First-principles data

With r2SCAN, we obtain for the (103) surface of Nb5Si2As [I4/mcm] an E_surf of 2.3 J/m².

Calculations on the (130) surface of LuGe2 [Cmcm] with r2SCAN yield an E_surf of 1.1 J/m².

With r2SCAN, we obtain for the (01-11) surface of Li-Ti-Ir compound LiTi2Ir3 [P-3m1, No. 164] an E_surf of 2.8 J/m².

Calculations on the (01-15) surface of Ba3Tc2O8 [R-3m] with r2SCAN yield an E_surf of 0.6 J/m².

Calculations on the (110) surface of magnesium zinc tin oxide (MgZnSnO4) [P4322, No. 95] with r2SCAN yield an E_surf of 1.4 J/m².

With r2SCAN, we obtain for the (10-10) surface of Sr-Ag compound Sr7Ag3 [P63mc, No. 186] an E_surf of 0.4 J/m².

With r2SCAN, we obtain for the (001) surface of In3AsS3 [Cm] (remark: may be polar) an E_surf of 0.6 J/m².

Calculations on the (201) surface of rubidium molybdenum oxide (Rb2Mo3O10) [C2/c, No. 15] with r2SCAN yield an E_surf of 0.3 J/m².